{"formula": "amorphous InGaZnO4 of low density (5.53 g/cm³)", "case": "O atom (bonded to 2 In, 1 Ga and 1 Zn; to 1 In, 1 Ga and 1 Zn without the defect; 3.37 Å from the defect) at an O vacancy with one H 2.2 Å away (charge -1; as H on metal; the missing O was bonded to 2 In and 1 Ga; the metals nearest to the vacant site are In at 1.4 Å, In at 1.9 Å, Ga at 2.9 Å, Zn at 3.0 Å and Ga at 3.1 Å)", "xc": "HSE06 on r²SCAN geometries", "remark": "such values missed their lab check; a learned potential made the glass; it may ionize in a larger cell; metals trap two of the electrons, and in HSE06 such forms are almost never as stable as charge +1", "quadrupole coupling C_Q of ¹⁷O [MHz]": 4.63}
{"formula": "amorphous Ga-Zn oxide (Ga:Zn = 1:2)", "case": "O atom (neighbours Zn at 1.81 Å (which has 3 O), Ga at 1.86 Å (4 O), Zn at 1.99 Å (4 O); 2.44 Å from the defect) at an O vacancy (charge +2; the missing O was bonded to 1 Ga and 3 Zn; nearest metals Ga at 2.1 Å, Zn at 2.4 Å, Zn at 2.4 Å, Zn at 2.6 Å and Zn at 3.3 Å), 1 eV broadening, energy scale calibrated to ZnO's measured peak", "xc": "LAK with a full core hole on r²SCAN geometries", "remark": "such values missed their lab check; a learned potential made the glass; includes a lasting rearrangement of the glass", "onset of the O K-edge absorption (where the cross-section reaches 0.25 Mb) [eV]": 531.42, "centroid of the O K-edge absorption (over 528 to 548 eV) [eV]": 538.45, "peak energy of the O K-edge absorption (1st of 3 peaks) [eV]": 535.3, "peak energy of the O K-edge absorption (2nd of 3 peaks) [eV]": 544.4, "peak energy of the O K-edge absorption (3rd of 3 peaks) [eV]": 546.6}
{"formula": "bond scission of adsorbed CH3C(CH2)OH that gives CH3C(CH)OH* and H* on platinum (111)", "xc": "rev-vdW-DF2", "C-H distance in the transition state (breaking bond) [Å]": 1.52, "magnitude of the transition state's imaginary frequency (rigid slab) [cm-1]": 779, "net Bader charge on the adsorbate in the transition state [e]": 0.13, "zero-point correction to the forward barrier [eV]": -0.15}
{"formula": "amorphous Ga-Zn-O with Ga:Zn = 1:1", "case": "Ga atom (neighbours O at 1.81, 1.81, 1.94 and 1.99 Å; nearest metal Zn at 2.95 Å), no defects, quench #4", "xc": "HSE06 ΔSCF on r²SCAN geometries", "remark": "not checked against measurements; a learned potential made the glass", "core-level Ga 2p binding-energy shift (relative to its element's mean in the defect-free film) [eV]": 0.39}
{"formula": "C vacancy with added 3 H near the interface of nitrided SiO2 on the polar faces of 4H-SiC", "case": "3.8 Å into 4H-SiC from interface 1, Si face (0001) of 4H-SiC against nitrided SiO2", "xc": "TASK", "remark": "one site in one model; shallow levels aren't counted", "stable charge with the Fermi level at the VBM of 4H-SiC [e]": 1, "stable charge with the Fermi level at the CBM of 4H-SiC [e]": -1}
{"formula": "Ni(CO)4* dissociation to Ni(CO)3* and CO* on Si-precovered, Si-terminated NiSi2(111) (15.6 added atoms/nm²)", "case": "in-plane cell area 1.15 nm²", "xc": "harmonic transition-state theory on rev-vdW-DF2", "remark": "this method missed its lab check on clean surfaces' barriers", "log10 of the forward rate constant in s⁻¹ (200 °C)": 5.1, "log10 of the forward rate constant in s⁻¹ (300 °C)": 6.2, "log10 of the forward rate constant in s⁻¹ (400 °C)": 7.0, "log10 of the backward rate constant in s⁻¹ (300 °C, per site at unit coverages)": 5.2, "log10 of the reaction probability per collision from the gas (300 °C)": -7.5}
{"formula": "SiH3CH3 adsorbed on Si-terminated tetragonal WSi2(112) precovered with 12.9 O per nm²", "case": "1.24 nm² cell", "xc": "rev-vdW-DF2", "remark": "this method missed its lab check on clean surfaces; the surface itself rearranges; may include a further rebuilding of the surface; it binds differently on the clean surface", "change in adsorption energy from the clean surface (positive if weaker) [eV]": -0.27}
{"formula": "amorphous Ga-Zn-O with Ga:Zn = 2:1", "case": "H atom (of a hydroxyl; nearest O at 0.975 and 1.93 Å; its O has Ga at 1.91 Å (which has 5 O), Zn at 1.94 Å (4 O)) at interstitial H (charge +1; as a hydroxyl; nearest metals Zn at 2.3 Å, Ga at 2.4 Å, Ga at 2.9 Å, Zn at 3.0 Å and Ga at 3.1 Å)", "xc": "LAK on r²SCAN geometries", "remark": "such values missed their lab check, which had only other elements; a learned potential made the glass; includes a lasting rearrangement of the glass", "quadrupole coupling C_Q of ²H [MHz]": 0.262, "field-gradient asymmetry η": 0.12}
{"formula": "reaction AlH(CH3)2* → Al(CH3)2* + H* on Al-terminated γ-TiAl(110) precovered with 3.7 CH3CH(CH3)O per nm²", "case": "in-plane cell area 1.37 nm²", "xc": "RPBE//rev-vdW-DF2", "remark": "the layer rearranges into a higher form than its reference, and a lower one may exist; the search may have missed a lower arrangement of the layer; the barrier may be far too high, as the top wasn't joined to the reactant; no saddle, as the path falls straight to the products; further bonds break past the saddle", "energy of the proposed path's top above the separately adsorbed products [eV]": 1.57}
{"formula": "β-Ga2O3", "sg": "C2/m", "case": "vanadium (V, which isn't a vacancy) on Ga's site, charge 0, spin 1, on the Ga site with 6 O at a mean 2.00 Å, about Cs symmetry, nucleus: Ga with 6 O at 1.94 to 2.08 Å, 3.11 Å from the atom with the most spin, mean of 2 alike", "xc": "HSE", "quadrupole coupling eQVzz/h of ⁶⁹Ga [MHz]": 11.0, "field-gradient asymmetry η": 0.20, "net spin on the atom (in its Voronoi cell) [electrons]": 0.002, "net s spin on the atom (in its PAW sphere) [electrons]": 0.002, "net p spin on the atom (in its PAW sphere) [electrons]": 0.001}
{"formula": "amorphous In-Ga-Zn oxide (In:Ga:Zn = 3:1:1)", "case": "O atom (neighbours Zn at 2.07 Å (which has 4 O), In at 2.10 Å (5 O), In at 2.27 Å (4 O), In at 2.29 Å (6 O); 1.7 Å from the defect) at an O vacancy (charge +2; the missing O was bonded to 2 In and 2 Zn; nearest metals In at 2.0 Å, In at 2.2 Å, Zn at 2.6 Å, Zn at 2.9 Å and Zn at 3.1 Å)", "xc": "r²SCAN", "remark": "not checked against measurements; a learned potential made the glass; includes a lasting rearrangement of the glass; without the cell's charged background, about 0.2 eV higher per unit of positive charge; with the core hole its sign may differ", "initial-state O 1s binding-energy shift (relative to its element's mean in the defect-free film) [eV]": 0.92, "initial-state O 1s binding-energy shift (relative to the same atom without the defect) [eV]": 0.78}
{"formula": "silicon (001) (clean, 2x1 reconstruction)", "case": "band of the umbrella of CH3 bonded to Ge (one mode per cell) at the reacting site after the step GeH3CH3(g) → GeH2CH3* + H* (at the two atoms of one dimer (bare Si and bare Si)), in-plane cell area of 2.4 nm²", "xc": "GGA-PBEsol", "remark": "not checked against measurements; the product may have lower forms; rough, from few k-points", "infrared intensity (per cell, summed over both in-plane directions) [km/mol]": 1.3}
{"formula": "amorphous In-Ga-Zn-O (In:Ga:Zn = 1:4:1)", "case": "O atom (bonded to 3 Ga at 1.86 to 2.07 Å), no defects, quench #5", "xc": "r²SCAN with semicore states", "remark": "such values missed their lab check; a learned potential made the glass", "quadrupole coupling C_Q of ¹⁷O [MHz]": 5.17}
{"formula": "reaction TiCl4(g) + 5/2 SiH3N(CH3)2(g) → TiSi2(s) + 5/2 CH3NCH2(g) + 1/2 SiCl2(g) + 7/2 H2(g) + 3 HCl(g)", "xc": "r²SCAN+rVV10//rev-vdW-DF2", "remark": "this method missed its lab check, putting depositions too far uphill", "electronic reaction energy [eV]": 7.14, "reaction free energy with each gas at 1 bar (200 °C) [eV]": 2.96, "reaction free energy with each gas at 1 bar (300 °C) [eV]": 2.22, "reaction free energy with each gas at 1 bar (400 °C) [eV]": 1.46}
{"formula": "one rhenium atom adsorbed on a graphene sheet", "case": "adsorbed without reacting with the surface", "xc": "GGA-PBEsol", "remark": "the same calculation in r2SCAN+rVV10 missed its lab check", "binding energy against the free atom (positive if bound) [eV]": 0.76}
{"formula": "hexagonal La2O3", "sg": "#164", "case": "Sc replacing La, charge +1, spin 1/2, about Cs symmetry, nucleus: O with 5 La at 2.74 to 2.80 Å and 6 O at 3.00 to 3.13 Å, with the most spin", "xc": "r²SCAN on HSE06 geometries", "quadrupole coupling eQVzz/h of ¹⁷O [MHz]": -13.7, "net spin on the atom (in its Voronoi cell) [electrons]": 0.752}